Relaxed structures from a DFT study of these cases:
- an O vacancy with added H near the interface of amorphous Al2O3 on amorphous InGaZnO4
- an O vacancy near the interface of amorphous Al2O3 on amorphous InGaZnO4

They can include metastable forms and reference structures, such as a clean host or a free molecule. Learned potentials proposed many of the starting structures, and made any amorphous part.

A periodic cell (Al52Ga20In20O157Zn20, charge +2), relaxed in r2SCAN:
269
Lattice="11 0 0 0 11 0 0 0 25.6374" pbc="T T T"
O 7.551 9.496 0.223
O 0.269 9.935 0.218
Ga 8.301 3.751 0.306
In 2.565 3.974 0.492
O 5.67 7.197 0.642
Zn 6.956 0.275 0.718
Zn 3.552 0.567 0.702
In 9.396 9.11 1.023
Ga 5.685 5.316 1.065
O 8.94 5.344 1.064
In 3.563 7.519 1.112
O 5.84 3.268 1.169
In 10.923 6.161 1.153
O 1.387 7.74 1.15
O 3.831 5.394 1.348
O 9.112 2.685 1.615
O 0.411 0.991 1.735
O 3.096 2.219 1.676
Zn 0.014 2.931 1.66
O 3.285 9.899 1.7
Zn 1.413 9.658 1.835
O 0.923 4.541 2.174
O 5.78 0.315 2.388
O 8.722 10.646 2.411
O 9.6 7.56 2.506
Ga 5.738 2.159 2.561
O 6.374 5.62 2.852
Zn 8.401 5.838 2.91
Ga 10.296 0.354 3.025
O 4.273 7.749 3.124
Ga 2.832 2.076 3.465
Zn 8.819 2.96 3.494
O 0.309 9.759 3.464
In 4.204 9.942 3.564
O 7.126 2.16 3.787
O 1.012 6.764 3.752
O 4.574 2.747 3.904
Zn 4.957 4.76 3.947
Ga 1.311 4.93 3.984
Ga 10.648 7.995 3.96
In 7.312 10.955 4.095
O 9.343 4.629 4.241
O 1.557 3.066 4.266
Zn 2.83 7.171 4.28
In 5.998 7.377 4.331
O 2.882 0.496 4.443
O 10.044 1.494 4.444
O 3.186 5.246 4.597
O 5.932 9.458 4.574
O 7.897 6.985 5.005
Zn 1.424 10.148 5.032
O 2.893 8.91 5.127
Ga 5.816 2.541 5.457
O 6.211 4.349 5.472
O 8.662 10.064 5.459
Zn 0.144 2.927 5.577
O 10.613 8.177 5.756
O 6.662 0.99 5.916
In 8.255 5.072 5.947
O 0.85 4.941 5.969
O 5.084 6.946 6.232
In 9.693 0.574 6.397
In 2.808 4.147 6.444
Zn 2.935 1.011 6.515
O 4.266 2.472 6.594
In 8.621 8.279 6.598
Zn 0.273 6.617 6.729
O 0.665 10.767 6.678
In 3.842 8.429 6.915
O 1.588 2.442 7.011
O 9.727 2.7 6.955
O 4.166 10.581 7.316
O 9.363 6.381 7.377
Zn 5.66 5.532 7.498
O 1.736 7.798 7.643
In 6.397 10.896 7.618
O 7.388 4.509 7.798
O 7.059 8.913 7.945
Ga 0.859 9.437 7.947
O 4.028 4.623 8.047
O 8.48 0.468 8.118
In 8.105 2.616 8.479
Ga 4.525 2.863 8.535
In 0.223 3.162 8.524
O 6.137 1.862 8.57
O 10.217 9.124 8.756
Zn 8.47 5.625 9.034
O 4.093 8.469 9.008
Ga 3.805 10.456 9.189
O 1.951 10.177 9.266
O 3.531 1.473 9.477
O 6.113 6.199 9.501
O 9.45 3.893 9.559
Zn 2.431 7.535 9.554
O 10.805 1.439 9.723
In 6.112 8.264 9.706
O 1.658 3.834 9.758
In 9.41 10.934 9.948
Zn 1.603 0.976 9.965
O 5.556 10.465 9.981
Ga 10.278 7.951 10.235
O 4.995 3.493 10.353
Zn 6.234 1.397 10.52
O 8.877 6.817 10.46
O 8.132 1.525 10.598
O 0.844 7.066 10.574
Ga 5.046 5.28 10.719
O 3.405 6.298 10.802
Ga 3.63 2.446 11.305
In 1.563 5.088 11.352
O 9.755 9.428 11.356
In 9.493 2.924 11.457
O 2.243 1.253 11.759
O 3.241 9.237 11.755
O 5.755 8.397 11.86
Zn 4.918 10.291 12.023
O 5.056 1.37 12.068
Zn 9.13 5.868 12.149
Ga 4.02 7.444 12.155
O 3.108 3.921 12.27
O 8.034 4.266 12.351
O 10.724 4.526 12.37
O 5.364 5.952 12.493
O 10.253 1.307 12.631
Ga 1.072 1.272 13.107
Ga 9.576 8.946 13.124
Ga 1.958 9.142 13.054
Ga 6.586 7.213 13.158
O 8.392 7.501 13.167
O 0.313 8.213 13.364
O 2.812 7.493 13.597
Ga 5.763 1.477 13.806
O 5.655 10.644 13.922
O 7.476 2.091 14.005
Al 7.776 3.882 14.024
Zn 3.615 4.242 14.039
O 1.551 10.671 13.993
O 1.536 5.226 14.137
Al 10.993 4.262 14.234
O 0.892 2.615 14.305
Al 0.76 6.822 14.373
O 9.447 10.16 14.491
In 9.402 1.294 14.567
O 10.175 6.034 14.678
O 5.71 7.784 14.731
O 4.949 2.764 14.769
O 9.369 3.538 14.787
O 7.238 5.476 14.831
Al 5.205 9.46 15.07
O 3.436 9.306 15.229
O 4.087 5.812 15.333
Al 3.341 7.462 15.413
Al 8.741 6.265 15.717
Al 2.061 10.405 15.755
O 2.848 3.581 15.896
Al 5.777 5.981 15.945
O 1.67 6.986 15.886
Al 1.289 2.495 16.102
Al 2.008 5.161 16.062
O 0.411 4.185 16.227
O 8.791 8.005 16.196
Al 9.724 9.554 16.173
O 2.282 1.043 16.264
O 10.483 1.749 16.414
O 0.492 9.714 16.409
Al 4.466 3.101 16.457
Al 9.737 3.422 16.704
O 5.689 9.554 16.744
O 5.708 4.36 16.883
O 8.291 10.382 16.874
O 8.74 4.96 16.974
O 7.952 2.502 17.134
Al 7.302 8.75 17.101
O 6.735 6.86 17.199
O 3.861 7.609 17.261
Al 7.277 4.061 17.611
O 2.81 10.137 17.639
Al 7.95 0.865 17.831
O 4.336 2.023 17.836
O 2.393 5.245 17.814
Al 4.298 9.218 17.829
Al 2.66 1.061 18.124
O 1.476 2.567 18.071
Al 0.989 9.566 18.154
Al 2.709 6.857 18.382
O 10.173 3.427 18.525
O 1.365 7.93 18.625
O 6.454 0.456 18.657
Al 1.119 4.294 18.661
O 10.221 9.109 18.681
Al 10.881 1.768 18.789
O 0.944 0.214 18.853
O 9.351 0.813 18.907
O 0.045 5.688 18.862
O 7.126 8.68 18.853
Al 7.225 6.857 19.017
O 7.475 4.67 19.249
Al 9.41 4.988 19.288
O 8.939 6.76 19.301
Al 10.673 7.402 19.289
Al 5.148 1.51 19.422
O 4.652 9.278 19.606
O 3.425 0.866 19.8
Al 9.459 10.272 19.778
Al 6.436 9.996 19.911
O 3.483 6.717 19.957
O 5.988 6.409 20.224
O 1.876 4.248 20.343
O 6.004 2.794 20.423
O 0.482 1.904 20.514
Al 6.168 4.634 20.734
O 8.002 10.355 20.697
Al 0.996 0.176 20.77
Al 4.885 7.744 20.767
O 2.114 9.765 20.838
O 5.56 0.356 20.91
Al 3.805 10.472 20.947
O 9.78 4.671 20.99
O 0.107 7.432 21.016
Al 2.959 5.473 21.076
O 10.494 10.327 21.146
Al 1.329 3.016 21.513
O 6.248 8.776 21.491
O 4.403 4.578 21.608
Al 6.599 1.66 21.823
Al 1.673 8.168 21.775
Al 0.072 5.769 21.864
O 3.639 8.263 22.001
O 1.854 6.29 22.177
O 8.251 2.35 22.265
O 7.182 4.883 22.262
Al 7.593 9.639 22.251
Al 8.844 4.183 22.418
O 2.729 2.452 22.488
O 1.03 0.458 22.576
O 0.498 4.01 22.666
O 3.882 10.938 22.773
Al 4.163 3.391 22.914
Al 10.63 10.239 22.93
O 6.985 0.132 23.091
O 5.62 2.417 23.131
O 9.786 5.928 23.124
O 9.078 9.085 23.057
Al 2.499 0.866 23.332
O 0.791 8.845 23.282
O 5.025 6.455 23.555
Al 4.146 7.926 23.641
Al 6.574 5.77 23.688
Al 9.277 7.452 23.789
Al 5.343 10.854 23.79
Al 8.682 1.711 23.881
O 10.005 0.554 24.203
O 9.32 3.538 24.203
O 7.571 7.172 24.201
Al 0.098 3.967 24.346
O 5.359 9.138 24.258
O 4.053 3.503 24.682
O 2.848 8.072 24.797
O 2.163 0.56 24.992
Al 5.717 2.683 25.022
Al 1.058 8.398 25.021
O 6.681 4.609 25.066
O 7.505 1.977 25.209
O 0.994 5.193 25.212
O 10.274 7.672 25.243
Al 6.548 8.23 25.208
O 5.195 0.845 25.267
O 0.612 2.616 25.358
Al 0.451 0.78 25.504

A periodic cell (Al52Ga20In20O157Zn20), relaxed in r2SCAN:
269
Lattice="11 0 0 0 11 0 0 0 25.6374" pbc="T T T"
O 7.602 9.532 0.242
Ga 8.288 3.78 0.314
O 0.309 9.958 0.251
In 2.575 3.965 0.477
Zn 6.903 0.308 0.563
Zn 3.644 0.536 0.658
O 5.727 7.212 0.678
Ga 5.694 5.318 1.122
O 8.965 5.354 1.094
In 3.578 7.516 1.082
O 1.396 7.736 1.14
In 9.427 9.113 1.12
O 5.903 3.267 1.191
In 10.952 6.168 1.177
O 3.837 5.404 1.311
O 3.376 9.753 1.492
O 3.115 2.222 1.576
O 9.036 2.666 1.608
Zn 10.934 2.895 1.654
O 0.429 0.99 1.758
Zn 1.512 9.657 1.856
O 5.623 0.336 2.076
O 0.9 4.462 2.174
Ga 5.792 2.085 2.554
O 9.689 7.527 2.584
O 8.862 10.503 2.639
O 6.369 5.554 2.928
Zn 8.446 5.794 2.961
Ga 10.439 0.293 3.135
O 4.311 7.715 3.123
In 4.448 9.894 3.317
Ga 2.865 1.964 3.353
Zn 8.757 2.782 3.513
O 0.479 9.709 3.539
O 1.095 6.682 3.747
O 7.09 1.882 3.875
O 4.59 2.62 3.885
Ga 1.332 4.805 3.948
O 2.981 0.256 3.967
Ga 10.807 7.968 4.014
Zn 4.997 4.635 4.07
O 9.183 4.482 4.247
O 1.655 2.889 4.321
Zn 2.906 7.099 4.33
In 6.053 7.329 4.325
O 6.193 9.406 4.307
O 9.992 1.451 4.457
In 7.634 10.887 4.467
O 3.178 5.132 4.57
Zn 1.76 10.201 5.01
O 7.932 6.892 5.069
O 3.043 8.788 5.252
Ga 5.659 2.213 5.519
Zn 10.981 2.71 5.604
O 6.12 4.032 5.591
O 0.704 4.672 5.776
O 10.732 8.026 5.842
O 8.899 10.041 5.875
In 8.133 4.927 5.954
O 6.562 0.756 6.164
In 2.685 3.795 6.235
O 5.13 6.713 6.166
O 4.016 2.066 6.529
Zn 0.224 6.272 6.648
In 8.662 8.125 6.744
O 0.955 10.562 6.744
In 3.931 8.164 7.009
O 1.339 2.366 7.112
O 9.571 2.417 7.123
In 9.867 0.275 7.215
Zn 2.626 0.704 7.287
O 9.381 6.135 7.354
Zn 5.529 5.267 7.501
O 1.777 7.27 7.516
Ga 0.803 8.869 7.563
O 4.082 10.239 7.711
O 7.351 4.412 7.843
O 3.839 4.352 7.892
O 6.932 8.601 7.922
In 6.243 10.683 7.984
Ga 4.273 2.604 8.421
O 10.118 8.826 8.396
In 7.879 2.487 8.497
O 8.224 0.272 8.595
O 5.878 1.755 8.725
In 0.126 2.917 8.716
Zn 8.563 5.463 9.022
O 4.114 7.878 9.09
O 10.729 0.866 9.19
O 3.003 1.373 9.189
O 1.826 9.391 9.178
O 5.857 5.761 9.534
Zn 2.196 7.215 9.477
O 9.447 3.802 9.648
Ga 3.738 9.673 9.567
In 6.258 7.812 9.767
Zn 1.294 0.028 9.904
O 1.422 3.716 10.144
Ga 9.998 7.986 10.056
O 5.599 10.008 10.059
O 4.392 3.231 10.344
O 8.451 6.937 10.325
O 0.44 6.908 10.398
In 9.156 0.347 10.549
O 7.74 1.949 10.62
Ga 4.659 5 10.649
Zn 5.841 1.863 10.805
Ga 2.681 2.464 10.794
O 3.035 6.104 10.911
O 9.722 9.455 11.25
O 1.628 1.026 11.418
In 1.11 5.228 11.546
O 3.304 9.611 11.478
In 9.008 3.219 11.686
O 5.673 7.735 11.861
Zn 5.129 10.335 11.982
Zn 8.562 6.076 12.222
O 9.889 1.402 12.267
Ga 4.076 6.89 12.324
O 5.153 1.224 12.417
O 10.259 4.747 12.468
O 4.798 5.207 12.519
O 2.699 2.99 12.626
O 7.59 4.455 12.584
Ga 2.166 9.328 12.886
Ga 1.595 1.557 13.139
Ga 9.738 9.072 13.074
O 8.385 7.776 13.191
O 0.485 8.375 13.266
O 3.034 7.756 13.505
Ga 6.586 8.073 13.457
O 6.165 9.847 13.607
Zn 3.914 3.985 13.731
O 1.369 5.421 13.706
O 1.768 10.835 13.898
O 7.585 2.055 14.026
Ga 5.811 1.413 14.198
O 0.532 2.544 14.256
Al 7.401 3.89 14.276
Al 10.796 4.522 14.276
In 9.574 1.471 14.394
Al 0.769 6.989 14.355
O 9.618 10.316 14.417
O 5.53 3.296 14.794
O 10.187 6.279 14.798
O 9.245 3.724 14.899
O 5.549 7.647 14.921
O 7.271 5.562 15.08
Al 5.237 10.205 15.092
O 3.568 9.528 15.211
Al 3.623 7.643 15.317
O 4.036 5.831 15.421
O 2.95 3.58 15.645
O 1.858 7.069 15.714
Al 2.129 10.521 15.68
Al 8.725 6.411 15.831
Al 2.32 5.274 15.947
Al 1.269 2.633 16.043
O 0.542 4.351 16.043
Al 5.78 6.152 16.01
Al 9.766 9.724 16.111
O 2.246 1.167 16.189
O 8.797 8.193 16.173
O 0.553 9.825 16.333
Al 4.592 3.357 16.399
O 10.524 1.919 16.54
Al 9.72 3.558 16.717
O 5.754 9.706 16.718
O 8.35 10.563 16.825
O 5.69 4.601 17.095
O 8.854 5.153 17.145
Al 7.343 8.917 17.091
O 7.965 2.725 17.195
O 3.941 7.739 17.241
O 6.826 7.019 17.271
O 2.872 10.295 17.585
O 4.4 2.188 17.718
Al 7.306 4.289 17.687
O 2.475 5.33 17.74
Al 8.002 1.041 17.783
Al 4.349 9.353 17.769
Al 2.722 1.226 18.019
O 1.57 2.727 17.991
Al 1.051 9.71 18.079
Al 2.759 6.966 18.305
O 10.303 3.602 18.502
O 1.434 8.073 18.541
O 6.509 0.62 18.617
Al 1.166 4.427 18.609
O 10.289 9.262 18.638
Al 10.937 1.889 18.653
O 0.997 0.346 18.786
O 0.135 5.863 18.823
O 9.386 0.965 18.885
O 7.209 8.877 18.855
Al 7.302 7.052 19.057
Al 9.485 5.169 19.226
Al 5.204 1.694 19.33
O 7.548 4.856 19.323
O 9.02 6.948 19.329
Al 10.757 7.567 19.259
O 4.691 9.432 19.567
O 3.49 1.042 19.696
Al 9.489 10.413 19.73
O 3.505 6.839 19.904
Al 6.476 10.176 19.882
O 6.036 6.583 20.238
O 1.908 4.367 20.308
O 0.536 2.018 20.431
O 6.05 2.955 20.366
Al 1.018 0.295 20.712
Al 6.223 4.792 20.727
Al 4.897 7.898 20.726
O 8.044 10.515 20.683
O 2.18 9.906 20.803
Al 3.846 10.672 20.848
O 5.593 0.529 20.857
O 9.846 4.814 20.942
Al 2.993 5.594 21.032
O 0.2 7.569 20.983
O 10.532 10.421 21.102
Al 1.353 3.119 21.465
O 6.253 8.945 21.47
O 4.438 4.709 21.577
Al 6.637 1.808 21.772
Al 0.114 5.89 21.83
Al 1.736 8.284 21.767
O 3.659 8.296 21.999
O 8.307 2.45 22.224
O 1.884 6.364 22.165
Al 7.639 9.753 22.211
O 7.239 4.99 22.262
O 2.763 2.555 22.448
Al 8.916 4.298 22.379
O 1.054 0.574 22.525
O 0.491 4.061 22.649
O 3.904 0.028 22.689
Al 4.192 3.511 22.879
Al 10.669 10.331 22.89
O 9.106 9.158 23.015
O 7.005 0.22 23.055
O 5.675 2.581 23.07
O 9.823 6.04 23.084
Al 2.527 0.956 23.297
O 0.826 8.946 23.276
O 5.063 6.495 23.595
Al 4.163 7.949 23.637
Al 6.615 5.819 23.715
Al 5.358 10.878 23.694
Al 8.725 1.792 23.841
Al 9.295 7.541 23.786
O 10.033 0.606 24.173
O 9.338 3.617 24.194
O 7.601 7.23 24.215
Al 0.12 3.979 24.339
O 5.373 9.182 24.26
O 4.077 3.571 24.651
O 2.838 8.048 24.756
O 2.195 0.595 24.952
Al 5.737 2.748 24.978
Al 1.067 8.439 25.022
O 5.189 0.925 25.109
O 7.519 2.022 25.146
O 6.696 4.644 25.082
O 1.005 5.197 25.224
Al 6.569 8.273 25.231
O 10.281 7.723 25.25
O 0.598 2.621 25.361
Al 0.494 0.785 25.515

A periodic cell (Al52Ga20HIn20O157Zn20, charge +3), relaxed in r2SCAN:
270
Lattice="11 0 0 0 11 0 0 0 25.6374" pbc="T T T"
O 0.251 9.942 0.225
Ga 8.303 3.75 0.304
O 7.537 9.491 0.253
In 2.56 3.988 0.491
O 5.623 7.184 0.574
Zn 6.942 0.275 0.743
Zn 3.539 0.573 0.698
O 8.912 5.358 1.047
In 9.389 9.108 1.031
Ga 5.682 5.321 1.052
In 10.911 6.167 1.138
In 3.542 7.516 1.107
O 1.383 7.747 1.139
O 5.867 3.299 1.169
O 3.828 5.388 1.389
O 9.146 2.701 1.612
O 0.419 1.005 1.744
O 3.141 2.235 1.686
Zn 0.046 2.962 1.704
O 3.265 9.911 1.699
Zn 1.396 9.658 1.838
O 0.944 4.6 2.171
O 5.748 0.343 2.41
O 8.693 10.658 2.419
O 9.61 7.564 2.514
Ga 5.668 2.193 2.553
O 6.351 5.658 2.841
Zn 8.388 5.847 2.896
Ga 10.275 0.371 3.005
O 4.26 7.763 3.124
Ga 2.806 2.119 3.47
Zn 8.786 2.974 3.474
O 0.291 9.777 3.471
In 4.196 9.969 3.548
O 7.075 2.216 3.766
O 1.032 6.792 3.79
O 4.537 2.809 3.914
Zn 4.873 4.828 3.925
Ga 1.319 4.949 4.014
Ga 10.659 8.003 3.976
In 7.284 0.019 4.095
O 1.436 3.055 4.157
O 9.331 4.641 4.214
Zn 2.846 7.188 4.332
In 6.018 7.419 4.279
O 9.986 1.487 4.434
O 2.899 0.552 4.466
O 5.912 9.504 4.596
O 3.144 5.255 4.729
O 7.896 6.998 4.993
Zn 1.435 10.22 5.003
O 2.894 8.967 5.12
Ga 5.781 2.625 5.44
O 6.189 4.435 5.441
Zn 0.138 2.918 5.545
O 8.549 10.101 5.533
O 10.579 8.195 5.776
O 6.687 1.111 5.927
In 8.304 5.085 5.941
O 0.782 4.946 5.971
O 5.093 7.013 6.184
In 9.672 0.593 6.378
Zn 2.98 1.11 6.492
O 4.269 2.591 6.642
In 8.585 8.281 6.584
O 0.635 10.805 6.643
In 2.682 4.299 6.742
Zn 0.234 6.626 6.771
O 9.676 2.745 6.896
In 3.908 8.531 6.872
O 1.572 2.459 7.017
Zn 5.659 5.454 7.217
O 4.231 10.669 7.325
O 9.312 6.41 7.404
O 1.747 7.842 7.596
In 6.462 10.927 7.556
O 7.353 4.515 7.755
Ga 0.866 9.473 7.89
O 7.069 8.968 7.98
O 8.526 0.527 8.146
O 4.154 4.691 8.17
In 0.113 3.237 8.44
In 8.062 2.643 8.451
O 6.146 1.816 8.624
Ga 4.601 2.882 8.553
O 10.268 9.226 8.799
O 1.425 4.65 9.033
O 4.138 8.523 8.97
Zn 8.36 5.673 9.07
O 1.991 10.233 9.187
Ga 3.84 10.505 9.184
Zn 2.458 7.555 9.434
O 3.509 1.583 9.502
O 9.363 3.909 9.546
O 6.302 6.231 9.627
In 6.127 8.288 9.711
O 10.843 1.597 9.793
Zn 1.601 0.957 9.942
In 9.454 0.002 9.979
O 5.503 10.508 10.119
Ga 10.343 8.042 10.255
O 5.076 3.476 10.414
O 9.034 6.825 10.458
Zn 6.236 1.424 10.603
Ga 5.077 5.294 10.627
O 8.128 1.506 10.667
O 3.463 6.347 10.684
O 0.956 7.271 10.653
In 1.474 5.187 11.018
Ga 3.651 2.451 11.337
In 9.501 2.935 11.43
O 9.77 9.481 11.395
O 2.243 1.262 11.735
O 3.196 9.301 11.736
O 5.727 8.299 11.868
O 2.917 3.986 12.043
Ga 3.973 7.535 12.029
Zn 4.91 10.268 12.04
Zn 9.187 5.917 12.144
O 5.03 1.445 12.221
O 8.082 4.326 12.299
O 10.81 4.521 12.258
O 5.221 5.848 12.533
O 10.264 1.312 12.626
Ga 1.921 9.132 13.048
Ga 1.082 1.247 13.093
Ga 9.533 8.948 13.142
Ga 6.527 7.096 13.192
O 8.332 7.508 13.172
O 0.291 8.215 13.412
Zn 3.55 5 13.532
O 2.877 7.507 13.558
O 5.782 10.499 13.845
Ga 5.864 1.329 13.86
O 7.472 2.163 13.956
Al 7.854 3.927 13.959
O 1.557 10.667 14.009
Al 0.091 4.231 14.12
O 1.582 5.268 14.092
O 0.961 2.606 14.272
Al 0.719 6.819 14.419
O 9.428 10.173 14.51
In 9.425 1.303 14.559
O 10.154 6.003 14.619
O 9.45 3.534 14.681
O 7.186 5.494 14.728
O 5.631 7.705 14.758
Al 5.231 9.42 15.068
O 3.455 9.337 15.23
O 4.017 5.798 15.318
Al 3.355 7.508 15.407
O 5.347 1.919 15.553
Al 8.702 6.263 15.655
O 2.95 3.493 15.826
Al 2.057 10.397 15.788
Al 5.74 5.973 15.942
O 1.704 6.978 15.869
H 6.238 1.959 16.014
Al 2.182 5.127 15.986
Al 1.35 2.498 16.07
O 0.512 4.21 16.158
O 8.809 7.978 16.172
Al 9.723 9.541 16.186
O 2.271 1.023 16.34
O 10.48 1.792 16.368
O 0.491 9.693 16.432
Al 4.414 3.045 16.643
Al 9.878 3.519 16.61
O 5.717 9.517 16.733
O 5.682 4.337 16.823
O 8.668 4.863 16.799
O 8.273 10.318 16.906
O 7.598 2.315 17.034
Al 7.319 8.698 17.12
O 6.764 6.814 17.157
O 3.905 7.601 17.246
Al 7.271 3.963 17.562
O 2.806 10.093 17.677
O 2.542 5.222 17.773
Al 4.33 9.216 17.842
Al 7.843 0.779 17.862
O 4.195 2.09 18.083
O 1.406 2.603 18.081
Al 2.593 1.025 18.219
Al 0.995 9.521 18.192
O 9.901 3.334 18.423
Al 2.78 6.846 18.388
O 1.365 7.84 18.58
O 6.343 0.359 18.688
Al 1.355 4.299 18.706
O 10.242 9.051 18.712
O 0.906 0.221 18.825
Al 10.788 1.784 18.764
O 9.296 0.764 18.878
O 0.111 5.526 18.884
O 7.139 8.598 18.869
Al 7.249 6.76 18.988
O 7.451 4.622 19.191
O 8.987 6.64 19.17
Al 10.696 7.301 19.246
Al 9.428 4.87 19.297
Al 5.073 1.429 19.55
O 4.661 9.208 19.615
Al 9.447 10.233 19.773
O 3.335 0.745 19.921
Al 6.414 9.928 19.94
O 3.51 6.691 19.987
O 6.013 6.352 20.212
O 1.991 4.207 20.382
O 0.45 1.932 20.483
O 6.004 2.734 20.462
Al 0.992 0.186 20.74
Al 6.171 4.578 20.732
O 7.987 10.329 20.691
Al 4.936 7.69 20.797
O 2.003 9.679 20.776
O 5.543 0.289 20.977
O 9.769 4.62 21.005
O 0.067 7.366 20.987
Al 3.738 10.287 21.035
Al 3.004 5.469 21.14
O 10.469 10.365 21.142
Al 1.336 2.988 21.522
O 6.285 8.722 21.503
O 4.435 4.543 21.638
Al 6.611 1.612 21.843
Al 1.595 8.151 21.751
Al 0.061 5.739 21.876
O 3.666 8.398 21.954
O 1.863 6.319 22.174
O 8.247 2.335 22.278
O 7.176 4.864 22.255
Al 7.602 9.627 22.261
Al 8.823 4.159 22.436
O 1.043 0.46 22.541
O 2.727 2.441 22.511
O 0.529 4.022 22.663
O 3.854 10.911 22.823
Al 4.173 3.35 22.925
Al 10.625 10.254 22.919
O 7.017 0.124 23.116
O 9.777 5.92 23.124
O 9.087 9.083 23.061
O 5.609 2.349 23.155
Al 2.487 0.861 23.344
O 0.771 8.845 23.269
O 5.024 6.539 23.384
Al 6.542 5.793 23.648
Al 4.144 8.005 23.611
Al 9.269 7.447 23.79
Al 5.348 10.898 23.796
Al 8.677 1.696 23.889
O 10.02 0.564 24.2
O 9.329 3.531 24.2
O 7.556 7.179 24.188
Al 0.104 3.969 24.345
O 5.369 9.175 24.258
O 4.063 3.52 24.687
O 2.845 8.085 24.776
O 2.141 0.561 25
Al 5.727 2.699 25.032
O 6.65 4.622 25.027
Al 1.05 8.407 25.013
O 7.512 1.989 25.223
O 0.994 5.209 25.197
O 10.266 7.674 25.241
Al 6.542 8.243 25.197
O 5.203 0.857 25.299
O 0.625 2.634 25.375
Al 0.439 0.795 25.519
